Computed values

Q: What does r²SCAN+rVV10 with HSE06 band edges give for Re on Zn's site in MgZnSe2 in P-4m2 (an ordered alloy) (remark: spin-orbit coupling matters here, and is left out; less sure for a partly filled d or f shell; the host's gap may be too narrow)?
A: The transition level above valence band (+2/+1) is 0.92 eV and the transition level below conduction band (+2/+1) is 2.02 eV.

Task: estimate the DD-RSH-CAM + a hydrogenic model with r²SCAN's band mass result for Ba on Bi's site in rhombohedral Bi2Se3 in R-3m (remark: spin-orbit coupling matters here, and is left out; this method missed its lab check).
Answer: transition level above valence band (0/-1) 0.00 eV and transition level below conduction band (0/-1) 0.75 eV